Calculated properties

amorphous HfO₂ with 6.7 OH/nm², reaction O-H* + HfCl4 → O-HfCl3* + HCl at a full inhibitor layer of ethanethiol (bound by EtSH + OH* → C2H5S* + H2O; 3.3 per nm²), 1.19 nm² cell by ωB97M-V//r2SCAN+rVV10 (remark: not checked against measurements; from a constrained structure, not a true saddle; one patch of a glass that a learned potential made) -> E_TS − E(separated reactants) -0.90 eV, activation barrier from the adsorbed state 0.73 eV, E_TS(inhibited) − E_TS(uninhibited), each at its best site 0.71 eV